Computed values

Calculations on In6Ga4P6SbAs3 (Pm) with DFT-PBE yield a formation energy per atom of -0.23 eV atom⁻¹.